Simulation summary

r2SCAN+rVV10 gives HP-bismuth oxide a modulus of rigidity of 38 GPa and a Young's modulus (Y) of 91 GPa. As measured, Bi2O3 (β (tetragonal)) has a Young's modulus of 90 GPa (490 nm film on fused quartz, (021) oriented, nanoindentation).